PET-OMAD-S (machine-learned potential) gives Ag<sub>2</sub>BeGeSeTe<sub>3</sub> [#1] a formation energy per atom of -0.15 eV/atom. RPA@r2SCAN gives Si<sub>3</sub>Sn [#59] a formation energy per atom of 0.09 eV/atom. PBEsol+D3(BJ) gives CdMg<sub>2</sub>Te<sub>5</sub>Zn<sub>2</sub> [#119] (remark: doubtful: it includes the strain energy of another functional's geometry) a formation energy per atom of -0.45 eV/atom. MACE-MPA-0 (machine-learned potential) gives Y4PbGe7 [Cm] a formation energy per atom of -0.54 eV/atom. DFT-LDA predicts that LiRbSe [#129] has a formation energy per atom of -1.25 eV/atom. OFR2 gives PbPo [#216] a formation energy per atom of -0.06 eV/atom. PET-OMat-S (machine-learned potential) gives AsRb<sub>2</sub>SbZn<sub>2</sub> [#187] a formation energy per atom of -0.39 eV/atom. HSE06 hybrid DFT gives F<sub>6</sub>InNaTi [#149] a formation energy per atom of -3.08 eV/atom.